Computed values

According to PBEsol ΔSCF on r2SCAN+rVV10 geometries, a Cl atom (bonded to Si, and to Al of the surface; Cl-Si 2.34 Å, Cl-surface Al 2.33 Å; one of 2 alike) of intact adsorbed SiCl4 on AlN(0001) with a 3:4 ratio of adsorbed F to top-layer Al (surface concentration Γ = 1.00 nm⁻²) (remark: its lab check passed, but had no case like this; the slab has an unscreened polarization field; the slab's own field lowers the top's lines by roughly 0.55 eV against the substrate's; at best metastable, as a reacted form is lower; a bond of the surface opens) has a Cl 2p3/2 binding energy (referenced to the vacuum level of the adsorbate-free surface, calibrated to one measured line) of 206.01 eV. At the HSE06 ΔSCF on r2SCAN+rVV10 geometries level, a Cl atom (bonded to 2 In of the surface) of reacted TaCl5 (split into Cl4Ta (on In and O) and Cl (on In)) on bare bixbyite In2O3(111) (coverage 0.56 per nm²) (remark: its lab check passed, but had no case like this; other products may be lower) shows a Cl 2p3/2 binding energy (referenced to the vacuum level of the adsorbate-free surface, calibrated to one measured line) of 203.37 eV. According to PBEsol ΔSCF on r2SCAN+rVV10 geometries, a Cl atom (bonded to Si of the surface; one of 2 alike) of intact adsorbed InCl3 on clean (010) face of orthorhombic NiSi (Pnma, shortest axis b) (surface concentration Γ = 0.89 nm⁻²) (remark: its lab check passed, but had no case like this; the thin slab distorts; the surface is metastable, as it has a lower form; partly dissociated, with a bond stretched by over 18%; at best metastable, as a reacted form is lower) has a binding energy of the Cl 2p3/2 photoemission line (zero at the Fermi level, calibrated using one measured line) of 198.91 eV. At the r2SCAN ΔSCF on r2SCAN+rVV10 geometries level, a Cl atom (in Cl2HHfO; bonded to Hf; accepting an H bond from O; one of 2 alike) of the adsorbed product of the step O-HfCl3* + H2O → O-HfCl2(OH)* + HCl (earlier: HfCl4 binds at O-H and loses Cl as HCl) on a-InGaZnO4 (6.9 OH/nm²) (surface concentration Γ = 0.86 nm⁻²) (remark: its lab check passed, but had no case like this; one small patch, and a learned potential made the glass; the surface is metastable, as it has a lower form; the product may have lower forms) shows a Cl 2p3/2 binding energy (referenced to the vacuum level of the adsorbate-free surface, calibrated to one measured line) of 202.56 eV. According to RPBE ΔSCF on r2SCAN+rVV10 geometries, a Cl atom (bonded to Sn; one of 2 alike) of intact adsorbed SnCl4 on adsorbate-free (111) surface of CoSi2 with Si/Co/Si as its top three atomic layers (surface concentration Γ = 0.91 nm⁻²) (remark: its lab check passed, but had no case like this; partly dissociated, with a bond stretched by over 18%; at best metastable, as a reacted form is lower) has a binding energy of the Cl 2p3/2 photoemission line (zero at the Fermi level, calibrated using one measured line) of 198.04 eV. According to PBEsol ΔSCF on r2SCAN+rVV10 geometries, a Cl atom (bonded to Si; one of 2 alike) of intact adsorbed SiCl4 on clean m-HfO2(001) (surface concentration Γ = 0.95 nm⁻²) (remark: its lab check passed, but had no case like this; the surface is metastable, as it has a lower form; at best metastable, as a reacted form is lower) has a Cl 2p3/2 binding energy (referenced to the vacuum level of the adsorbate-free surface, calibrated to one measured line) of 203.26 eV. According to r2SCAN ΔSCF on r2SCAN+rVV10 geometries, a Cl atom (in Cl2H3N2Si; bonded to Si; one of 2 alike) of the adsorbed product of the step N-SiCl3* + N2H4 → N-SiCl2(NHNH2)* + HCl (earlier: SiCl4 binds at N-H and loses Cl as HCl) on β-Si3N4(0001) with 6.0 NH2 and 6.0 NH per nm² (coverage 0.67 per nm²) (remark: its lab check passed, but had no case like this; the product may have lower forms) has a Cl 2p3/2 binding energy (referenced to the vacuum level of the adsorbate-free surface, calibrated to one measured line) of 204.22 eV. At the r2SCAN ΔSCF on r2SCAN+rVV10 geometries level, a Cl atom (bonded to Mo) of intact adsorbed MoCl5 on bare (001) surface of C54-TiSi2 (surface concentration Γ = 0.64 nm⁻²) (remark: its lab check passed, but had no case like this; the thin slab distorts; the surface is metastable, as it has a lower form; at best metastable, as a reacted form is lower; a charge-transfer final state, so the main line may lie higher) shows a binding energy of the Cl 2p3/2 photoemission line (zero at the Fermi level, calibrated using one measured line) of 197.06 eV.